According to r2SCAN with HSE06 band edges, nickel in an interstitial position in monoclinic Ga2O3 (remark: a lower state may be missing; less sure for a partly filled d or f shell; the host's gap may be too narrow) has an ε(2+/+) − Ev of 2.49 eV, an Ec − ε(2+/+) of 1.71 eV, an ε(+/0) − Ev of 3.51 eV and an Ec − ε(+/0) of 0.68 eV. At the r2SCAN+rVV10 level, antipolar orthorhombic (Pbca) ZrO2 with Ce on 6.25% of the cation sites (stress-free, one quasi-random Zr30Ce2O64 cell) shows a Q_Bader(Ce), mean of 2.41 e, a Q_Bader(Zr), mean of 2.69 e and a Q_Bader(O), mean of -1.34 e. According to r2SCAN+rVV10 + SOC, free-standing InSe monolayer with Cl at the Se site (remark: depends on the cell's size; such values missed their lab check) has an ε(0/-) − Ev of 1.67 eV, an Ec − ε(0/-) of 0.38 eV and a (0/-1) transition level referenced to vacuum of -4.57 eV. At the RPBE//rev-vdW-DF2 level, AlClI2 adsorbed on IrAl(110) exposing both Al and Ir atoms (remark: the same calculation in rev-vdW-DF2 missed its lab check on binding energies) shows a ΔG_ads (harmonic approximation, 200 °C, 10 Pa) of -0.62 eV, a ΔG_ads (harmonic approximation, 300 °C, 10 Pa) of -0.35 eV and a ΔG_ads (harmonic approximation, 400 °C, 10 Pa) of -0.08 eV. At the HSE06 ΔSCF on r2SCAN+rVV10 geometries level, a C atom (in C3H7Cl3MoO; bonded to H, O and 2 C) of the adsorbed product of the step O-MoCl4* + iPrOH → O-MoCl3(OiPr)* + HCl (earlier: MoCl5 binds at O-H and loses Cl as HCl) on α-cristobalite SiO2(101) surface with 4.9 single silanol groups per nm² (0.61 nm⁻² coverage) (remark: its lab check passed, but had no case like this; the product may have lower forms) shows a C 1s core-electron binding energy (CEBE) from the adsorbate-free substrate's vacuum level on a scale anchored to one measured line of 292.46 eV. According to hybrid DFT (HSE06), a Si atom (bonded to 4 Si at 2.39 to 2.55 Å; 0.8 Å from the defect's centre; 4.2 Å into the Si from the interface) at a Si vacancy (charge -1; spin moment 1 μB; 4.8 Å into the Si from the interface) in a stack of structural model 3 of SiO2 on (001)-oriented Si (remark: one small model of the interface; atoms move off their sites) has a ground-state IAO charge of Si of 0.09 e. According to DFT-PBEsol, the layered Ruddlesden-Popper perovskite Sr5Ti4O13 ((001) film at +0.5% biaxial strain, space group Cc, the ideal Ruddlesden-Popper cell's axes a ≤ b, single domain at 0 K and fixed strain) (remark: the same calculation in r2SCAN+rVV10 missed its lab check; functionals disagree on whether it's polar; the cell is polar, so this may be a frozen ferroelectric's response) has a through-thickness large-signal dielectric constant κ for a ±1 MV/cm field swing of 47.0, a polarisation response to a 1 MV/cm field normal to the film, in the less polarisable sense of 4.06 μC/cm² and a dielectric energy storage density under 1 MV/cm perpendicular to the film for the stiffer field sign of 2.02 J/cm³. According to B2GP-PLYP-D3(BJ)//ωB97X-D3(BJ), gaseous PBr2 (name: phosphorus dibromide) (remark: not checked against measurements) has an ionization energy without geometry relaxation of 8.51 eV, an ionization energy (adiabatic) of 8.40 eV, an EA_vert of 1.52 eV, an adiabatic electron affinity of 1.75 eV and a VDE of the anion of 1.86 eV. At the one-shot HSE06 on r2SCAN+rVV10 orbitals and geometries level, a T-phase (P42/nmc) ZrO2 (110) film with 6 layers of metal ions and vacuum on both sides (planes indexed using lattice constants 3.6, 3.6, 5.2 Å, surface oxygen replaced by NH, 1 on each face of the 26 Å² cell) (remark: not checked against measurements; it may have no barrier to the lower form; only metastable) shows a surface energy (mean of both faces, relative to the crystal and free NH3 and H2O at 0 K) of 2.34 J/m^2, an energy with respect to the bulk monoclinic (P21/c) phase and isolated NH3 and H2O molecules at 0 K of 741.7 meV per cation and a substitution energy relative to the clean slab, per O replaced by NH, with NH3 as reactant and H2O as by-product (negative if exothermic) of 0.923 eV. According to RPBE-D3//r2SCAN+rVV10, Al(NMe2)3 adsorbed on Si(100)-(2×1), with one Cl on each dimer atom (not dissociated, surface concentration 0.85E14 cm-2) (remark: not checked against measurements; the gap nearly closes, so it's sensitive to the cell and method; counts from the monomer, though the vapour can be largely dimers; at best metastable, as a reacted form is lower in r2SCAN+rVV10) has an adsorption energy, defined as E(adsorbate/surface) − E(surface) − E(free adsorbate) of -0.53 eV. At the HSE06 on r2SCAN geometries level, heavily aluminum-doped In2O3 (Ia-3) with 6.25% indium-site substitution (1.9×10²¹ cm⁻³) (neutral dopants periodically arranged on sites of symmetry -3 with 6-fold oxygen coordination, undoped lattice constants from r2SCAN, SOC omitted) (remark: not checked against measurements; another form is close in energy, and other methods may prefer it) shows a doping-induced shift of the lowest sublevel of the split valence band edge of -0.057 eV, a spectral weight of the lowest VBM-derived level of 9 %, a shift caused by doping in the second lowest of the levels split from the top of the valence band of 0.083 eV and a spectral weight in the next-to-lowest level arising from valence band edge splitting of 74 %. According to r2SCAN+rVV10, one He atom in a-SiCN:H with 21 at.% H (modeled as Si46N32C26H28) (lowest-energy interstitial site of one cell, centre 2.52 Å from the nearest pristine host atom, shortest contact with the host He···H 2.52 Å) (remark: not checked against measurements; the glass is a bond-switching model) has an incorporation energy E_inc (free-gas reference, negative means bound) of -0.02 eV and a zero-point vibrational energy (ZPVE) correction to the solution energy of 0.02 eV. According to PBE0-D3(BJ)//ωB97X-D3(BJ), the gas-phase dissociative electron attachment e⁻ + MoMeCl4 → MoMeCl3⁻ + Cl (remark: not checked against measurements) has a thermochemical reaction threshold ΔE(0 K) of -0.13 eV. According to r2SCAN+rVV10, rutile TiO2 with 2 Al for Ti and 1 O vacancy in 8 formula units (lowest arrangement found, (101) film strained 50% of the way to the lattice of RuO2, space group P1, the ideal rutile cell's axes) (remark: not checked against measurements) has an a-axis length of 4.550 angstrom, a lattice parameter b of 4.501 angstrom, a c of 2.957 angstrom, a V per formula unit of 30.27 Å³ and a largest deviation of α, β or γ from 90° of 1.7 deg. According to RPBE//rev-vdW-DF2, the reaction AlF2I* → AlF2* + I* on Al-terminated γ-TiAl(110) (remark: this method puts whole depositions too far uphill) has a reaction energy E_rxn, non-interacting separate adsorbates of 0.21 eV. At the LAK on r2SCAN geometries level, an O atom (bonded to 2 Ga and 1 Zn; 2.96 Å from the defect) at an O vacancy holding two H (charge +2; as one H on metal and a hydroxyl; the missing O was bonded to 2 Ga and 1 Zn; nearest metals Ga at 1.8 Å, Ga at 1.9 Å, Zn at 2.1 Å, Ga at 2.5 Å and Ga at 3.7 Å) in amorphous In-Ga-Zn oxide (In:Ga:Zn = 2:1:1) (remark: such values missed their lab check; a learned potential made the glass) shows a C_Q(¹⁷O) of 4.47 MHz. At the PW6B95-D3(BJ)//ωB97X-D3(BJ) level, the abstraction reaction CuI(g) + SiH3(g) → Cu(g) + SiH3I(g) (remark: the same calculation in ωB97M-V missed its lab check on transition metals' reaction enthalpies) shows a ΔH_rxn at 298 K of -42.6 kJ mol⁻¹. At the ωB97M-V//ωB97X-D3(BJ) level, the gas-phase dissociation CH2NHMe⁺ → CH3NHCH⁺ + H (parent molecule: methylaminomethyl radical) (remark: not checked against measurements) shows a D(0 K) of 5.02 eV. According to harmonic transition-state theory on optB88-vdW//rev-vdW-DF2, COOH* → CO2* + H* on the Si-terminated tetragonal WSi2(112) surface (remark: the same calculation in rev-vdW-DF2 missed its lab check on barriers) has a log₁₀ of the forward rate constant kf (s⁻¹) at 200 °C of 12.6, a log₁₀ of the forward rate constant kf (s⁻¹) at 300 °C of 12.7, a log₁₀ of the forward rate constant kf (s⁻¹) at 400 °C of 12.8 and a log10 of the site-normalized backward rate constant in s⁻¹ at unit coverages, 300 °C of 4.1. At the CCSD(T)//ωB97X-D3(BJ) level, the reaction Pd(O2CH)(g) + e⁻ → Pd⁺(g) + O2CH⁻(g) + e⁻ (remark: not checked against measurements) shows a thermochemical reaction threshold ΔE(0 K) of 7.82 eV. At the rev-vdW-DF2//r2SCAN+rVV10 level, ClF3 adsorbed on bare rutile TiO2(110) (coverage 0.87 per nm², reacted: split into F2Cl (on O) and F (on Ti), 1 Cl-F bond opened) (remark: not checked against measurements; depends on the slab's thickness; other products may be lower) shows a reactive adsorption energy relative to the gas-phase molecule (negative = exothermic) of -1.62 eV. At the r2SCAN-D4/SMD//B3LYP-D4 with 12 explicit outer waters level, the aqueous equilibrium [Ce(H2O)9]⁴⁺ + C3H2O4²⁻ ⇌ [Ce(C3H3O4)(OH)(H2O)6]²⁺ + 2 H2O (ligand, in any protonation state: malonate) (remark: the same calculation in ωB97M-V/SMD missed its lab check; the method's mean absolute error on like measurements is 1.9 log units) shows a log10 of the complex formation constant at 25 °C of 10.4. At the r2SCAN on HSE06 geometries level, Mg on Al's site in α-Al2O3 in R-3c (charge +1, spin 1, about C1 symmetry, nucleus: Al with 6 O at 1.82 to 1.98 Å, 1.87 Å from the atom with the most spin) shows a quadrupole coupling constant CQ(²⁷Al) of -2.16 MHz and a net spin within the atom's Voronoi cell of -0.007 electrons. At the DFT (r2SCAN) level, an O atom (bonded to 1 In, 1 Ga and 2 Zn; 3.20 Å from the defect) at an O vacancy holding one H (charge -1; as H on metal; the missing O was bonded to 1 In, 2 Ga and 1 Zn; nearest metals Zn at 1.5 Å, Ga at 1.8 Å, Ga at 2.1 Å, Zn at 2.6 Å and In at 3.6 Å) in amorphous In-Ga-Zn oxide (In:Ga:Zn = 2:3:1) (remark: not checked against measurements; a learned potential made the glass; metals trap two of the electrons, and in HSE06 such forms are almost never as stable as charge +1; without the cell's charged background, about 0.2 eV higher per unit of positive charge; with the core hole its sign may differ) shows an O 1s binding energy shift in the initial-state approximation, relative to the O mean in the pristine film of 0.01 eV and an O 1s binding energy shift in the initial-state approximation, relative to the same atom without the defect of -0.03 eV. According to PBE0-D3(BJ)/SMD//B3LYP-D4 with no outer waters and a literature proton hydration energy, the formation of [Ce(OH)2(H2O)5]⁺(aq) from [Ce(OH)(H2O)7]²⁺(aq) with release of H⁺ and H2O into solution (remark: the same calculation in ωB97M-V/SMD missed its lab check; the method's mean absolute error on like measurements is 4.1 log units) has an acid dissociation constant (pKa) at 25 °C of 10.5. At the r2SCAN+rVV10 level, MeSH adsorbed on W(110), with half a layer of O in threefold hollows (2×1) (not dissociated, surface concentration 0.88E14 cm-2) (remark: at best metastable, as a reacted form is lower in r2SCAN+rVV10) shows a total Bader charge summed over the adsorbate atoms, net of nuclear charge of 0.01 e and a ΔWF on adsorption of -1.03 eV. According to r2SCAN on r2SCAN+rVV10 geometries, a surface Al atom (bonded to 3 N, and to C of the adsorbate; 1.7 Å below the adsorbate-free surface's top heavy atom) beside reacted AlMe2Cl (split into C2H6Al (on Al and F) and Cl (on Al)) on AlN(0001), with three F for every four top Al atoms (coverage 1.00 per nm²) (remark: the slab has an unscreened polarization field; other products may be lower) has a ground-state q_Bader(Al) of 2.38 e and a Bader charge on core-ionised Al, counting the hole's positive charge of 2.57 e. At the LAK on r2SCAN geometries level, an O atom (bonded to 2 In and 1 Ga; to 3 In and 1 Ga without the defect; 3.85 Å from the defect) at interstitial H (charge +1; as a hydroxyl; nearest metals In at 2.5 Å, In at 2.7 Å, In at 2.7 Å, In at 2.9 Å and In at 3.0 Å) in amorphous oxide of In and Ga in the atomic ratio 3:1 (remark: such values missed their lab check; a learned potential made the glass; includes a lasting rearrangement of the glass) shows a C_Q(¹⁷O) of 4.92 MHz. At the hybrid DFT (HSE06) level, Mg on Hf's site next to N on O's site in monoclinic HfO2 in P21/c (charge +2, spin 1/2, on the O site with 3 Hf at a mean 2.08 Å, about C1 symmetry, nucleus: O with 1 N at 1.36 Å and 2 Hf at 2.15 to 2.26 Å, 1.36 Å from the atom with the most spin) shows a principal component of A(¹⁷O) with the smallest absolute value of 10.9 MHz, a ¹⁷O principal hyperfine coupling constant (middle by magnitude) of 12.9 MHz, a ¹⁷O HFC principal value Aii (greatest in magnitude) of -59.2 MHz and a core spin-polarisation contribution to A_iso(¹⁷O) of 17.4 MHz. According to transition-state theory on ωB97M-V//r2SCAN+rVV10 with a CCSD(T) cluster correction, the reaction Ge2H6(g) + H* → GeH3* + GeH4(g) (exchange with a surface group; the molecule's Ge atom gives one of its own H atoms to the leaving group, and takes the surface's) at a surface Ge atom on Ge(001)-(2×1):H (A = 2.56 nm² per surface cell) (remark: not checked against measurements) has a log10 of the reaction rate per free site in s⁻¹ from the gas at 1 Torr and 300 °C of -8.7, a log10 of the reaction rate per free site in s⁻¹ from the gas at 1 Torr and 400 °C of -6.9, a log10 of the reaction rate per free site in s⁻¹ from the gas at 1 Torr and 500 °C of -5.6, a log10 of the rate coefficient in s⁻¹ for crossing the barrier out of the adsorbed state at 300 °C of -1.8, a log10 of the rate coefficient in s⁻¹ for crossing the barrier out of the adsorbed state at 400 °C of 0.5 and a log10 of the rate coefficient in s⁻¹ for crossing the barrier out of the adsorbed state at 500 °C of 2.3. At the transition-state theory on ωB97M-V//PBE0-D3(BJ) level, the gas-phase reaction GeH3(SMe) → GeH2 + MeSH (remark: not checked against measurements) shows a log10 of the first-order rate coefficient at the high-pressure limit, in s⁻¹, at 200 °C of -9.1, a log10 of the first-order rate coefficient at the high-pressure limit, in s⁻¹, at 300 °C of -5.1 and a log10 of the first-order rate coefficient at the high-pressure limit, in s⁻¹, at 400 °C of -2.3. At the r2SCAN+rVV10//rev-vdW-DF2 level, the Mo2N(001) slab (β phase, Mo/N termination) with Mo(HBr)(NH)Br adsorbed (remark: the same calculation in rev-vdW-DF2 missed its lab check; the program warned about an electronic state) shows a formation energy relative to Mo(s), HBr(g), NH3(g) and H2(g) of -2.38 eV.